Calculated properties

PBEsol gives the band of the N-H stretch of hydrogen-bonded NH2 bonded to Hf and Si (one mode per cell) at the reacting site after the step N-H* + HfBr4 → N-HfBr3* + HBr on (0001)-oriented β-Si3N4 with 6.0 NH2 and 6.0 NH surface species per nm² (1.5 nm² cell) (remark: such values missed their lab check in r2SCAN+rVV10; the product may have lower forms) a harmonic frequency of 3029 cm⁻¹.
r2SCAN+rVV10 predicts that the band of the antisymmetric N-C stretch of CH2 bonded to C and N (mixed with the skeletal bend at CH2 bonded to two C; one mode per cell) at the reacting site after the step O-H* + SiMe3(NC4H8) → O-SiMe2(NC4H8)* + CH4 on low-cristobalite SiO2(101) (single-silanol coverage: 4.9 nm⁻²) (1.6 nm² cell) (remark: such values missed their lab check in r2SCAN+rVV10; the product may have lower forms) has a harmonic frequency of 1084 cm⁻¹.
rev-vdW-DF2 predicts that the band of the symmetric Ru-Al stretch of Al bonded to three Ru (one mode per cell) at the reacting site after the step AlMe2* → AlMe* + Me* (earlier: AlMe3 monomer dissociates at its bond to Me) on clean Ru(0001) (1.0 nm² cell) (remark: such values missed their lab check in r2SCAN+rVV10; one Me had left the Al atom beforehand, which the equation doesn't show; the product may have lower forms) has a harmonic frequency of 322 cm⁻¹.
r2SCAN+rVV10 gives the band of the scissor of CH2 bonded to C and Ir (2 modes per cell) at the reacting site after the step ZnEt* → Zn* + Et* (earlier: ZnEt2 dissociates at its bond to Et) on clean Ir(111) (1.0 nm² cell) (remark: such values missed their lab check in r2SCAN+rVV10; noisy force constants; the product may have lower forms) a harmonic band position averaged over modes with intensities as weights of 1419 cm⁻¹.
PBEsol predicts that the band of the skeletal bend at C bonded to As and three C (mixed with the rock of CH3 bonded to C; the lower in wavenumber of 2 such; 2 modes per cell) at the reacting site after the step AsH2C(CH3)3(g) → AsHC(CH3)3* + H* (at two bonded surface atoms (bare Al and bare As)) on clean AlAs(110) (1.4 nm² cell) (remark: the product may have lower forms) has a harmonic band position averaged over modes with intensities as weights of 366 cm⁻¹.
PBEsol predicts that the band of the Hf-O stretch of O bonded to three Hf and Si (one mode per cell) at the reacting site after the step O-H* + SiCl4 → O-SiCl3* + HCl on hydroxylated m-HfO2(-111) with 2.3 terminal and 2.3 bridging OH groups per nm² (1.3 nm² cell) (remark: such values missed their lab check in r2SCAN+rVV10; the product may have lower forms; less sure, as it couples to atoms that were held) has a harmonic frequency of 448 cm⁻¹.
PBEsol at r2SCAN's lattice gives a phosphorus–nitrogen defect pair (P_N–N_i) in gallium mononitride (charge 0, Cs symmetry, local vibrational mode: the highest of 4, shared by the defect's N and P) a harmonic vibrational frequency of 984 cm⁻¹.
PBEsol predicts that the band of the antisymmetric deformation of CH3 bonded to Si (6 modes per cell) at the reacting site before the step O-SiMe3* + Al2Me6 → O-Al2Me5* + SiMe4 (earlier: SiMe3(NMe2) binds at O-H and loses NMe2 as HNMe2) on hydroxylated α-Al2O3(0001), with 15.3 bridging OH per nm² (1.4 nm² cell) (remark: such values missed their lab check in r2SCAN+rVV10) has a harmonic band position averaged over modes with intensities as weights of 1418 cm⁻¹.
HSE06 at r2SCAN's lattice predicts that a boron–silicon defect pair (BSi–SiHf) in zircon-type hafnium(IV) silicate (charge -2, Cs symmetry, local vibrational mode: the 3rd highest of 3, in a phonon gap) (remark: its lab check passed, but had no case like this) has a harmonic vibrational frequency of 801 cm⁻¹.
RPBE at r2SCAN's lattice gives a boron–nitrogen defect pair (BMg–NO) in magnesium monoxide (charge 0, Cs symmetry, local vibrational mode: the highest of 4, shared by the defect's B and N) (remark: its lab check passed, but had no case like this) a harmonic vibrational frequency of 1211 cm⁻¹.
PBEsol gives the band of the C-H stretch of CH bonded to two C and W (mixed with the C-H stretch of CH bonded to two C and two W; 2 modes per cell) at the reacting site after the step RuCp2 → Ru(C5H5)* + C5H5* on clean W(110) (1.1 nm² cell) (remark: such values missed their lab check in r2SCAN+rVV10; the product may have lower forms) a harmonic band position averaged over modes with intensities as weights of 3087 cm⁻¹.
rev-vdW-DF2 predicts that the band of the bend of OH bonded to Ga and In (the higher in wavenumber of 2 such; one mode per cell) at the reacting site after the step O-H* + HfCl4 → O-HfCl3* + HCl on a-InGaZnO4 terminated by OH at an areal density of 6.9 nm⁻² (1.2 nm² cell) (remark: such values missed their lab check in r2SCAN+rVV10; one small patch, and a learned potential made the glass; the product may have lower forms) has a harmonic frequency of 1099 cm⁻¹.